{"compound": "magnesium-doped SiGe (F-43m) with a dopant concentration of 7.3×10²⁰ atoms/cm³ (3.12% of the germanium replaced)", "system": "non-SOC calculation, ordered alloy host at its undoped r2SCAN lattice constants, periodic neutral impurity array", "method": "TASK on r2SCAN geometries", "remark": "not checked against measurements; its carriers are neither clearly free nor bound", "shift of the conduction band edge on doping (aligned at the host's cores) [eV]": 0.074, "spectral weight kept by the conduction band edge [%]": 96, "share of the conduction band edge on Mg [%]": 0.3, "spin splitting of the conduction band edge (minority minus majority) [eV]": 0.018}
{"compound": "3C-SiC (F-43m) at a substitutional Be doping level of 7.6×10²⁰/cm³ (1.56% of Si sites)", "system": "without spin-orbit coupling, r2SCAN cell size and shape kept as before doping, periodically spaced neutral dopants, local point group 3m", "method": "TASK on r2SCAN geometries", "remark": "not checked against measurements; another form is close in energy, and other methods may prefer it; its carriers are neither clearly free nor bound", "shift of the conduction band edge on doping (aligned at the host's cores) [eV]": 0.075, "spectral weight kept by the conduction band edge [%]": 99, "share of the conduction band edge on Be [%]": 0.3, "spin splitting of the conduction band edge (minority minus majority) [eV]": 0.003}
{"compound": "GaN:Hg (P63mc, [Hg] = 1.2×10²¹ cm⁻³, 2.78% of Ga sites)", "system": "periodic dopants in the neutral charge state, lattice vectors of the r2SCAN-relaxed undoped host, spin-orbit effects omitted", "method": "DFT-r2SCAN", "remark": "not checked against measurements; its carriers are neither clearly free nor bound", "shift of the conduction band edge on doping (aligned at the host's cores) [eV]": -0.030, "spectral weight kept by the conduction band edge [%]": 99, "share of the conduction band edge on Hg [%]": 2.4, "spin splitting of the conduction band edge (minority minus majority) [eV]": 0.032}
{"compound": "crystalline Si3Ge (P-4m2) with 7.5×10²⁰ cm⁻³ of Cd impurities at 2.08% Si-site occupancy", "system": "chemically ordered alloy, neutral supercell dopants, site coordinated by 2 Si + 2 Ge, host r2SCAN lattice constants, mm2 site symmetry, SOC neglected", "method": "TASK on r2SCAN geometries", "remark": "not checked against measurements; another form is close in energy, and other methods may prefer it; its carriers are neither clearly free nor bound", "shift of the conduction band edge on doping (aligned at the host's cores) [eV]": 0.069, "spectral weight kept by the conduction band edge [%]": 95, "share of the conduction band edge on Cd [%]": 1.0}